RuWCo2 intermetallic (Pmm2, orthorhombic), 1/1 superlattice
functional: PET-OMat-S (machine-learned potential)
VRH shear modulus G: 121.4 GPa
isotropic Young's modulus in the Voigt–Reuss–Hill (VRH) scheme: 315.2 GPa
frequency of the highest optical mode at Γ in the computed cell: 255.3 1/cm
Poisson's ratio from the Hill-averaged bulk and shear moduli: 0.298
longitudinal sound speed in the polycrystalline material: 5.632 km s⁻¹
isotropic aggregate VS: 3.021 km s⁻¹

WRh2Ni intermetallic (Amm2, orthorhombic)
functional: PET-OMat-S (machine-learned potential)
VRH shear modulus G: 122.9 GPa
isotropic Young's modulus in the Voigt–Reuss–Hill (VRH) scheme: 319.8 GPa
frequency of the highest optical mode at Γ in the computed cell: 265.6 1/cm
Poisson's ratio from the Hill-averaged bulk and shear moduli: 0.301
longitudinal sound speed in the polycrystalline material: 5.623 km s⁻¹
isotropic aggregate VS: 3.002 km s⁻¹

BaSrFe2Co2P4 (C222), 1 + 1 superlattice
functional: MACE-MPA-0 (machine-learned potential)
VRH shear modulus G: 45.35 GPa
isotropic Young's modulus in the Voigt–Reuss–Hill (VRH) scheme: 115.2 GPa
Poisson's ratio from the Hill-averaged bulk and shear moduli: 0.270
longitudinal sound speed in the polycrystalline material: 5.088 km s⁻¹
isotropic aggregate VS: 2.858 km s⁻¹
Debye characteristic temperature from elastic data: 366.1 K

LaGaTeSe (Pm, monoclinic), 2/2 superlattice
functional: MACE-MPA-0 (machine-learned potential)
VRH shear modulus G: 23.90 GPa
isotropic Young's modulus in the Voigt–Reuss–Hill (VRH) scheme: 61.12 GPa
frequency of the highest optical mode at Γ in the computed cell: 176.3 1/cm
Poisson's ratio from the Hill-averaged bulk and shear moduli: 0.279
longitudinal sound speed in the polycrystalline material: 3.538 km s⁻¹
isotropic aggregate VS: 1.960 km s⁻¹

HfZr3Ti3In intermetallic (P-6m2, hexagonal), 1/1 superlattice
functional: PET-OMat-S (machine-learned potential)
VRH shear modulus G: 28.02 GPa
isotropic Young's modulus in the Voigt–Reuss–Hill (VRH) scheme: 76.35 GPa
C11: 131.8 GPa
C12: 84.93 GPa
C13: 61.54 GPa
C33: 151.7 GPa

LaCo2BC (I4mm, tetragonal)
functional: SevenNet-l3i5 (machine-learned potential)
VRH shear modulus G: 51.62 GPa
isotropic Young's modulus in the Voigt–Reuss–Hill (VRH) scheme: 137.8 GPa
C11: 270.2 GPa
C12: 126.8 GPa
C13: 75.25 GPa
C33: 189.3 GPa

barium strontium zinc silicide BaSrZn2Si2 (P4mm, tetragonal)
functional: PET-OMAD-S (machine-learned potential)
VRH shear modulus G: 25.97 GPa
isotropic Young's modulus in the Voigt–Reuss–Hill (VRH) scheme: 64.45 GPa
C11: 78.76 GPa
C12: 25.90 GPa
C13: 28.69 GPa
C33: 54.14 GPa

Fe2Co4AlGa intermetallic (P4/mmm, tetragonal), 1/1 superlattice
functional: MACE-MPA-0 (machine-learned potential)
VRH shear modulus G: 97.15 GPa
isotropic Young's modulus in the Voigt–Reuss–Hill (VRH) scheme: 253.2 GPa
Poisson's ratio from the Hill-averaged bulk and shear moduli: 0.303
longitudinal sound speed in the polycrystalline material: 6.621 km s⁻¹
isotropic aggregate VS: 3.519 km s⁻¹
Debye characteristic temperature from elastic data: 515.0 K

Si2SnGe (P-4m2, tetragonal), 1/1 superlattice
functional: MACE-MPA-0 (machine-learned potential)
VRH shear modulus G: 29.95 GPa
isotropic Young's modulus in the Voigt–Reuss–Hill (VRH) scheme: 78.66 GPa
Poisson's ratio from the Hill-averaged bulk and shear moduli: 0.313
empirically estimated Vickers hardness: 4.523 GPa
longitudinal sound speed in the polycrystalline material: 5.128 km s⁻¹
isotropic aggregate VS: 2.675 km s⁻¹

HfZrCoNi (Amm2)
functional: SevenNet-0 (machine-learned potential)
VRH shear modulus G: 15.98 GPa
isotropic Young's modulus in the Voigt–Reuss–Hill (VRH) scheme: 46.14 GPa
Poisson's ratio from the Hill-averaged bulk and shear moduli: 0.443
longitudinal sound speed in the polycrystalline material: 3.996 km s⁻¹
isotropic aggregate VS: 1.274 km s⁻¹
Debye characteristic temperature from elastic data: 170.2 K

Fe3Co3Ni2 (P2/m), 1 + 1 superlattice
functional: PET-OMat-S (machine-learned potential)
VRH shear modulus G: 64.10 GPa
isotropic Young's modulus in the Voigt–Reuss–Hill (VRH) scheme: 170.7 GPa
Poisson's ratio from the Hill-averaged bulk and shear moduli: 0.332
longitudinal sound speed in the polycrystalline material: 5.443 km s⁻¹
isotropic aggregate VS: 2.732 km s⁻¹
Debye characteristic temperature from elastic data: 408.2 K

WNi3 intermetallic (P4/mmm, tetragonal)
functional: MACE-MPA-0 (machine-learned potential)
VRH shear modulus G: 77.04 GPa
isotropic Young's modulus in the Voigt–Reuss–Hill (VRH) scheme: 207.2 GPa
C11: 338.5 GPa
C12: 154.7 GPa
C13: 192.9 GPa
C33: 254.2 GPa

calcium magnesium hydride Ca2MgH6 (P-3m1, trigonal)
functional: PET-OMat-S (machine-learned potential)
VRH shear modulus G: 37.77 GPa
isotropic Young's modulus in the Voigt–Reuss–Hill (VRH) scheme: 90.76 GPa
C11: 97.23 GPa
C12: 18.58 GPa
C13: 32.64 GPa
C33: 94.58 GPa

Nb2RuCo3 intermetallic (R-3m, rhombohedral)
functional: PET-OMat-S (machine-learned potential)
VRH shear modulus G: 98.33 GPa
isotropic Young's modulus in the Voigt–Reuss–Hill (VRH) scheme: 257.3 GPa
C11: 353.8 GPa
C12: 148.1 GPa
C13: 160.7 GPa
C33: 370.0 GPa

AgGaSeS (P-4m2, tetragonal), 2/2 superlattice
functional: HSE06
VRH shear modulus G: 21.70 GPa
isotropic Young's modulus in the Voigt–Reuss–Hill (VRH) scheme: 58.12 GPa
C11: 101.2 GPa
C12: 26.93 GPa
C13: 49.40 GPa
C33: 88.48 GPa

TaCo4Cu intermetallic (F-43m, cubic)
functional: MACE-MPA-0 (machine-learned potential)
VRH shear modulus G: 86.91 GPa
isotropic Young's modulus in the Voigt–Reuss–Hill (VRH) scheme: 230.8 GPa
C11: 323.0 GPa
C12: 173.5 GPa
C44: 96.12 GPa
frequency of the highest optical mode at Γ in the computed cell: 349.7 1/cm

In2Ga2PN2Sb (P-4, tetragonal), 2/2 superlattice
functional: MACE-MPA-0 (machine-learned potential)
VRH shear modulus G: 26.43 GPa
isotropic Young's modulus in the Voigt–Reuss–Hill (VRH) scheme: 70.58 GPa
Poisson's ratio from the Hill-averaged bulk and shear moduli: 0.335
empirically estimated Vickers hardness: 3.991 GPa
longitudinal sound speed in the polycrystalline material: 4.286 km s⁻¹
isotropic aggregate VS: 2.134 km s⁻¹

HfZrNi2Cu2Al2 (P-3m1, trigonal), 2/2 superlattice
functional: PET-OMat-S (machine-learned potential)
VRH shear modulus G: 64.05 GPa
isotropic Young's modulus in the Voigt–Reuss–Hill (VRH) scheme: 166.0 GPa
C11: 226.1 GPa
C12: 95.73 GPa
C13: 86.33 GPa
C33: 229.8 GPa

2H-germanium carbide
functional: PBEsol+D3(BJ)
VRH shear modulus G: 147.5 GPa
isotropic Young's modulus in the Voigt–Reuss–Hill (VRH) scheme: 345.9 GPa
C11: 404.6 GPa
C12: 90.97 GPa
C13: 36.49 GPa
C33: 445.6 GPa

barium copper silver antimonide Ba2CuAgSb2 (P-6m2, hexagonal), 1/1 superlattice
functional: SOGGA
VRH shear modulus G: 29.93 GPa
isotropic Young's modulus in the Voigt–Reuss–Hill (VRH) scheme: 74.59 GPa
frequency of the highest optical mode at Γ in the computed cell: 174.9 1/cm
Poisson's ratio from the Hill-averaged bulk and shear moduli: 0.246
longitudinal sound speed in the polycrystalline material: 3.667 km s⁻¹
isotropic aggregate VS: 2.128 km s⁻¹

Mg2YAg (F-43m)
functional: PET-OMAD-S (machine-learned potential)
VRH shear modulus G: 21.64 GPa
isotropic Young's modulus in the Voigt–Reuss–Hill (VRH) scheme: 57.01 GPa
C11: 66.80 GPa
C12: 44.52 GPa
C44: 33.69 GPa
Poisson's ratio from the Hill-averaged bulk and shear moduli: 0.317

CdHgOTe (P-4, tetragonal), 2/2 superlattice
functional: SevenNet-l3i5 (machine-learned potential)
remark: doubtful: it relaxed to a cell whose proportions differ from the given one's by over 8%
VRH shear modulus G: 10.79 GPa
isotropic Young's modulus in the Voigt–Reuss–Hill (VRH) scheme: 30.49 GPa
Poisson's ratio from the Hill-averaged bulk and shear moduli: 0.414
longitudinal sound speed in the polycrystalline material: 3.118 km s⁻¹
isotropic aggregate VS: 1.196 km s⁻¹
Debye characteristic temperature from elastic data: 137.9 K

CoNiAu2Cu2In2 (P-4m2, tetragonal), 1/1 superlattice
functional: MACE-MPA-0 (machine-learned potential)
remark: not the ground state; doubtful: it relaxed to a cell whose proportions differ from the given one's by over 8%
VRH shear modulus G: 26.77 GPa
isotropic Young's modulus in the Voigt–Reuss–Hill (VRH) scheme: 75.16 GPa
frequency of the highest optical mode at Γ in the computed cell: 186.6 1/cm
Poisson's ratio from the Hill-averaged bulk and shear moduli: 0.404
longitudinal sound speed in the polycrystalline material: 3.760 km s⁻¹
isotropic aggregate VS: 1.510 km s⁻¹

LaAu4In (F-43m)
functional: PBEsol
VRH shear modulus G: 24.42 GPa
isotropic Young's modulus in the Voigt–Reuss–Hill (VRH) scheme: 68.48 GPa
C11: 131.9 GPa
C12: 109.5 GPa
C44: 40.80 GPa
frequency of the highest optical mode at Γ in the computed cell: 197.3 1/cm

magnesium zinc oxide MgZnO2 (P3m1, trigonal), 3/3 superlattice
functional: HSE06
VRH shear modulus G: 49.56 GPa
isotropic Young's modulus in the Voigt–Reuss–Hill (VRH) scheme: 132.4 GPa
Poisson's ratio from the Hill-averaged bulk and shear moduli: 0.336
longitudinal sound speed in the polycrystalline material: 6.870 km s⁻¹
isotropic aggregate VS: 3.414 km s⁻¹
Debye characteristic temperature from elastic data: 499.9 K

cadmium mercury telluride CdHgTe2 (P3m1, trigonal), 3/3 superlattice
functional: r2SCAN
VRH shear modulus G: 13.43 GPa
isotropic Young's modulus in the Voigt–Reuss–Hill (VRH) scheme: 36.22 GPa
Poisson's ratio from the Hill-averaged bulk and shear moduli: 0.349
longitudinal sound speed in the polycrystalline material: 2.949 km s⁻¹
isotropic aggregate VS: 1.421 km s⁻¹
Debye characteristic temperature from elastic data: 144.7 K

RbBaP (F-43m)
functional: PET-OMat-S (machine-learned potential)
VRH shear modulus G: 7.04 GPa
isotropic Young's modulus in the Voigt–Reuss–Hill (VRH) scheme: 19.22 GPa
C11: 43.81 GPa
C12: 13.86 GPa
C44: 4.02 GPa
frequency of the highest optical mode at Γ in the computed cell: 154.9 1/cm

YScAu2Cd2 intermetallic (P4mm, tetragonal), 2/2 superlattice
functional: PET-OMat-S (machine-learned potential)
VRH shear modulus G: 24.57 GPa
isotropic Young's modulus in the Voigt–Reuss–Hill (VRH) scheme: 66.73 GPa
Poisson's ratio from the Hill-averaged bulk and shear moduli: 0.358
longitudinal sound speed in the polycrystalline material: 3.382 km s⁻¹
isotropic aggregate VS: 1.591 km s⁻¹
Debye characteristic temperature from elastic data: 191.8 K

sodium zinc iron fluoride Na2ZnFeF6 (Amm2, orthorhombic), 2/2 superlattice
functional: MACE-MPA-0 (machine-learned potential)
VRH shear modulus G: 21.99 GPa
isotropic Young's modulus in the Voigt–Reuss–Hill (VRH) scheme: 58.20 GPa
Poisson's ratio from the Hill-averaged bulk and shear moduli: 0.323
longitudinal sound speed in the polycrystalline material: 4.745 km s⁻¹
isotropic aggregate VS: 2.425 km s⁻¹
Debye characteristic temperature from elastic data: 348.6 K

MgYAu2Zn2 intermetallic (P-3m1, trigonal)
functional: SevenNet-l3i5 (machine-learned potential)
VRH shear modulus G: 17.40 GPa
isotropic Young's modulus in the Voigt–Reuss–Hill (VRH) scheme: 48.74 GPa
C11: 138.1 GPa
C12: 101.6 GPa
C13: 53.95 GPa
C33: 87.97 GPa

cubic indium mononitride
functional: PBEsol
VRH shear modulus G: 52.75 GPa
isotropic Young's modulus in the Voigt–Reuss–Hill (VRH) scheme: 140.0 GPa
C11: 171.9 GPa
C12: 116.0 GPa
C44: 80.58 GPa
Poisson's ratio from the Hill-averaged bulk and shear moduli: 0.327

NbAsP (Cm)
functional: PET-OMAD-S (machine-learned potential)
VRH shear modulus G: 81.65 GPa
isotropic Young's modulus in the Voigt–Reuss–Hill (VRH) scheme: 203.7 GPa
Poisson's ratio from the Hill-averaged bulk and shear moduli: 0.247
longitudinal sound speed in the polycrystalline material: 6.075 km s⁻¹
isotropic aggregate VS: 3.521 km s⁻¹
Debye characteristic temperature from elastic data: 455.1 K